{"formula": "Si-terminated tetragonal MoSi2(112) with Ta substituted for one first-layer Si atom", "xc": "RPBE on rescaled rev-vdW-DF2 geometries", "remark": "the same calculation in rev-vdW-DF2 missed its lab check on pure metals", "formation energy of substitutional Ta on the Si site (referenced to the elemental solids) [eV]": 1.36, "seg. energy (ref. like site at depth 4.4 Å, negative favors this site) [eV]": -0.20}
{"formula": "Sb substituting for one Si atom at a depth of 4.2 Å in Si-terminated TaSi2(10-12)", "xc": "BEEF-vdW on rescaled rev-vdW-DF2 geometries", "remark": "the same calculation in rev-vdW-DF2 missed its lab check on pure metals", "substitutional incorporation energy (Sb source: gaseous SbH3 minus 3/2 H2, Si sink: crystalline Si) [eV]": 0.46}
{"formula": "W in place of one Si atom in the top plane of the Co/Si-terminated CoSi2(110) surface", "case": "W relaxes off the site", "xc": "rev-vdW-DF2", "remark": "this method missed its lab check on pure metals", "formation energy of substitutional W on the Si site (referenced to the elemental solids) [eV]": 1.96, "seg. energy (ref. like site at depth 3.8 Å, negative favors this site) [eV]": 0.93}
{"formula": "Zn incorporated at one Si lattice site in the surface plane of CoSi(100) with mixed Co–Si termination", "xc": "r²SCAN+rVV10 on rescaled rev-vdW-DF2 geometries", "remark": "the same calculation in rev-vdW-DF2 missed its lab check on pure metals; the slab may have a lower magnetic state; the clean slab may be magnetic", "formation energy of substitutional Zn on the Si site (referenced to the elemental solids) [eV]": 1.08}
{"formula": "Ag-doped Ir(111) (one substitutional dopant, site 2.2 Å below the surface)", "xc": "r²SCAN+rVV10 on rescaled rev-vdW-DF2 geometries", "remark": "the same calculation in rev-vdW-DF2 missed its lab check on pure metals", "formation energy of substitutional Ag on the Ir site (referenced to the elemental solids) [eV]": 1.48, "seg. energy (ref. like site at depth 4.4 Å, negative favors this site) [eV]": -0.12}
{"formula": "Pt substituting for one Cu atom in the first layer of the Cu(111) surface", "xc": "rev-vdW-DF2", "remark": "this method missed its lab check on pure metals", "formation energy of substitutional Pt on the Cu site (referenced to the elemental solids) [eV]": -0.59, "seg. energy (ref. like site at depth 4.1 Å, negative favors this site) [eV]": -0.01}
{"formula": "Ge-doped stepped Mo(321) (one substitutional dopant in the top plane)", "xc": "RPBE on rescaled rev-vdW-DF2 geometries", "remark": "the same calculation in rev-vdW-DF2 missed its lab check on pure metals", "formation energy of substitutional Ge on the Mo site (referenced to the elemental solids) [eV]": -1.85, "seg. energy (ref. like site at depth 4.0 Å, negative favors this site) [eV]": -2.03}
{"formula": "Si_Nb antisite 0.7 Å below the Si-terminated NbSi2(10-12) surface", "xc": "RPBE on rescaled rev-vdW-DF2 geometries", "remark": "the same calculation in rev-vdW-DF2 missed its lab check on pure metals; metastable, as a structure with a displaced host atom lies lower", "formation energy of substitutional Si on the Nb site (referenced to the elemental solids) [eV]": 2.50, "seg. energy (ref. like site at depth 4.1 Å, negative favors this site) [eV]": -1.46}
{"formula": "one bromine atom incorporated on the aluminum sublattice of CoAl at 4.1 Å below the Al/Co-terminated (110) face", "xc": "rev-vdW-DF2", "remark": "this method missed its lab check on pure metals", "substitutional formation energy E_f (μ_Br from gaseous HBr minus 1/2 H2, μ_Al from bulk solid Al) [eV]": 5.32}
{"formula": "Hf substituting for one Al atom at a depth of 5.3 Å in Al-terminated Al3Ta(110)", "xc": "rev-vdW-DF2", "remark": "this method missed its lab check on pure metals", "formation energy of substitutional Hf on the Al site (referenced to the elemental solids) [eV]": 1.25}
{"formula": "Ti incorporated at one Si lattice site in the surface plane of NiSi(010) with mixed Ni–Si termination", "case": "indices refer to a cell with b < a < c", "xc": "r²SCAN+rVV10 on rescaled rev-vdW-DF2 geometries", "remark": "the same calculation in rev-vdW-DF2 missed its lab check on pure metals", "formation energy of substitutional Ti on the Si site (referenced to the elemental solids) [eV]": 0.10, "seg. energy (ref. like site at depth 5.0 Å, negative favors this site) [eV]": -0.63}
{"formula": "Ag-doped Rh(110) (one substitutional dopant, site 1.2 Å below the surface)", "xc": "BEEF-vdW on rescaled rev-vdW-DF2 geometries", "remark": "the same calculation in rev-vdW-DF2 missed its lab check on pure metals", "formation energy of substitutional Ag on the Rh site (referenced to the elemental solids) [eV]": 0.81, "seg. energy (ref. like site at depth 5.2 Å, negative favors this site) [eV]": -0.28}
{"formula": "single Br-for-Al substitution in the terminating Al plane of RuAl(100)", "xc": "BEEF-vdW on rescaled rev-vdW-DF2 geometries", "remark": "the same calculation in rev-vdW-DF2 missed its lab check on pure metals; metastable, as the impurity lies over 1 eV lower away from the site", "substitutional formation energy E_f (μ_Br from gaseous HBr minus 1/2 H2, μ_Al from bulk solid Al) [eV]": 1.98, "seg. energy (ref. like site at depth 5.8 Å, negative favors this site) [eV]": -2.77}
{"formula": "Ru in place of one Ti atom 4.6 Å below the Si/Ti-terminated C54-TiSi2(131) surface", "case": "axes a < b < c", "xc": "rev-vdW-DF2", "remark": "this method missed its lab check on pure metals", "formation energy of substitutional Ru on the Ti site (referenced to the elemental solids) [eV]": 0.37}
{"formula": "Ta in place of one Ni atom 0.7 Å below the Ni-terminated δ-Ni2Si(100) surface", "case": "axes b < a < c", "xc": "r²SCAN+rVV10 on rescaled rev-vdW-DF2 geometries", "remark": "the same calculation in rev-vdW-DF2 missed its lab check on pure metals; the clean slab may be magnetic; a host atom moved far off its site", "Ta-on-Ni substitutional formation energy E_form with chemical potentials from the elemental solids (Ni ferromagnetic) [eV]": 1.46}
{"formula": "Ti-doped stepped Ru(10-15) (one substitutional dopant in the top plane)", "xc": "BEEF-vdW on rescaled rev-vdW-DF2 geometries", "remark": "the same calculation in rev-vdW-DF2 missed its lab check on pure metals", "formation energy of substitutional Ti on the Ru site (referenced to the elemental solids) [eV]": -1.50, "seg. energy (ref. like site at depth 3.9 Å, negative favors this site) [eV]": -0.29}
{"formula": "C substituting for one Pd atom in the first layer of the Pd(100) surface", "case": "C moves off-site on relaxation", "xc": "r²SCAN+rVV10 on rescaled rev-vdW-DF2 geometries", "remark": "the same calculation in rev-vdW-DF2 missed its lab check on pure metals", "substitutional defect formation energy (μ_C from gaseous CH4 minus 2 H2, μ_Pd from bulk solid Pd) [eV]": 1.85, "seg. energy (ref. like site at depth 3.9 Å, negative favors this site) [eV]": -0.68}
{"formula": "one tantalum atom incorporated on the aluminum sublattice of Al3Sc at 2.5 Å below the Al/Sc-terminated (111) face", "xc": "BEEF-vdW on rescaled rev-vdW-DF2 geometries", "remark": "the same calculation in rev-vdW-DF2 missed its lab check on pure metals", "formation energy of substitutional Ta on the Al site (referenced to the elemental solids) [eV]": 1.24, "seg. energy (ref. like site at depth 4.9 Å, negative favors this site) [eV]": -0.14}
{"formula": "Al in place of one N atom 4.8 Å below the N-terminated ε-TaN(10-11) surface", "xc": "RPBE on rescaled rev-vdW-DF2 geometries", "remark": "the same calculation in rev-vdW-DF2 missed its lab check on pure metals", "substitution energy (Al taken from solid Al, N returned to gaseous NH3 minus 3/2 H2) [eV]": 7.32}
{"formula": "B-doped Ta(110) (one substitutional dopant, site 4.6 Å below the surface)", "xc": "rev-vdW-DF2", "remark": "this method missed its lab check on pure metals", "substitutional incorporation energy (B source: gaseous BH3 minus 3/2 H2, Ta sink: crystalline Ta) [eV]": 0.62}
{"formula": "C in place of one N atom 4.3 Å below the TiN(100) surface", "xc": "BEEF-vdW on rescaled rev-vdW-DF2 geometries", "remark": "the same calculation in rev-vdW-DF2 missed its lab check on pure metals", "substitution energy (C taken from gaseous CH4 minus 2 H2, N returned to gaseous NH3 minus 3/2 H2) [eV]": 1.75}
{"formula": "Mg in place of one Rh atom 0.2 Å below the Al/Rh-terminated RhAl(110) surface", "case": "Mg relaxes off the site", "xc": "rev-vdW-DF2", "remark": "this method missed its lab check on pure metals", "formation energy of substitutional Mg on the Rh site (referenced to the elemental solids) [eV]": 0.84, "seg. energy (ref. like site at depth 4.3 Å, negative favors this site) [eV]": -1.87}
{"formula": "C substituting for one Ti atom at a depth of 4.2 Å in Al-terminated γ-TiAl(110)", "case": "indices with respect to the four-atom unit cell, C leaves the site during geometry optimization", "xc": "rev-vdW-DF2", "remark": "this method missed its lab check on pure metals", "substitutional defect formation energy (μ_C from gaseous CH4 minus 2 H2, μ_Ti from bulk solid Ti) [eV]": 2.52}
{"formula": "Si-terminated MnP-type RhSi(011) with Zn substituted for one Rh atom 3.3 Å below the surface", "case": "indices refer to a cell with b < a < c", "xc": "r²SCAN+rVV10 on rescaled rev-vdW-DF2 geometries", "remark": "the same calculation in rev-vdW-DF2 missed its lab check on pure metals", "formation energy of substitutional Zn on the Rh site (referenced to the elemental solids) [eV]": 1.93}
{"formula": "S in place of one Si atom in the top plane of the Si-terminated NiSi2(111) surface", "xc": "BEEF-vdW on rescaled rev-vdW-DF2 geometries", "remark": "the same calculation in rev-vdW-DF2 missed its lab check on pure metals", "formation energy of substitutional S on the Si site relative to H2S(g) − H2(g) and Si(s) [eV]": -0.09, "seg. energy (ref. like site at depth 4.6 Å, negative favors this site) [eV]": -1.39}